[r²SCAN] molybdenum digermanide (space group P6₂22): computed energy band gap = 0.00 eV [expt.: MoGe2 (phase not stated): band gap = 0 eV (metallic, no gap)]
[HISS] VTi₄S₆Se₄ (space group P3m1), using the VSn₄S₆Se₄ cell parameters: computed energy band gap = 0.00 eV